| Compound | Symmetry | Theory | Result | experimental value |
|---|---|---|---|---|
| Tl₂InTaTe₄ | I4̄2m, No. 121 | hybrid DFT (HSE06) | theoretical smallest valence-to-conduction band separation at the same k-point 1.60 eV | - |
| elpasolite cesium sodium scandium chloride | - | HSE06+D3 | theoretical smallest valence-to-conduction band separation at the same k-point 5.59 eV; D_calc 3.25 g/cm3 | - |
| cubic KClO4 | F-43m | hybrid DFT (HSE06) | theoretical smallest valence-to-conduction band separation at the same k-point 7.22 eV | KClO4 (Pnma): band gap = 6.0 eV (approximate value) |
| ZnBe₂S₃ | Pmn2₁, No. 31 | hybrid DFT (HSE06) | theoretical smallest valence-to-conduction band separation at the same k-point 3.69 eV | - |
| Lu₂(BO₃)F₃ | R32, No. 155 | hybrid DFT (HSE06) | theoretical smallest valence-to-conduction band separation at the same k-point 7.82 eV; D_calc 6.59 g/cm3 | - |
| LuScAl₂O₆ | P3̄m1, No. 164 | DFT (r2SCAN) | theoretical smallest valence-to-conduction band separation at the same k-point 4.90 eV | - |
| Li₅Mg₂N₃ | R3̄m, No. 166 | hybrid DFT (HSE06) | theoretical smallest valence-to-conduction band separation at the same k-point 2.30 eV | - |
| HgPtS₂ | C2/m, No. 12 | hybrid DFT (HSE06) | theoretical smallest valence-to-conduction band separation at the same k-point 2.41 eV; D_calc 7.99 g/cm3; decomposition energy ΔE_d (compound minus competing phases) 33 meV per atom | - |
| KLiS | P4/nmm | hybrid DFT (HSE06) | theoretical smallest valence-to-conduction band separation at the same k-point 4.30 eV | - |
| NaIBr₂ | R3̄m, No. 166 | r²SCANh | theoretical smallest valence-to-conduction band separation at the same k-point 2.21 eV; D_calc 3.47 g/cm3 | - |
| paraelectric antimony sulfoiodide | - | hybrid DFT (HSE06) | theoretical smallest valence-to-conduction band separation at the same k-point 2.42 eV | smallest direct gap = 1.88 eV (paraelectric, along c, 298 K, E parallel to c, absorption edge) |
| SrHfSeS₂ | Pnma, No. 62 | r²SCAN+rVV10 | theoretical smallest valence-to-conduction band separation at the same k-point 0.70 eV | - |
| CsRbPtC₂ | P3̄m1, No. 164 | hybrid DFT (HSE06) | theoretical smallest valence-to-conduction band separation at the same k-point 1.87 eV | - |
| rock-salt CaTe | Fm-3m | hybrid DFT (HSE06) | theoretical smallest valence-to-conduction band separation at the same k-point 3.53 eV; D_calc 4.29 g/cm3; decomposition energy ΔE_d (compound minus competing phases) -953 meV per atom | density = 4.33 g/cm³ (B1) |
| CaGa₂P₂ | R3̄m, No. 166 | DFT-PBE | theoretical smallest valence-to-conduction band separation at the same k-point 0.53 eV | - |
| potassium thioantimonate | Fmm2, No. 42 | r²SCAN+rVV10 | theoretical smallest valence-to-conduction band separation at the same k-point 2.63 eV | - |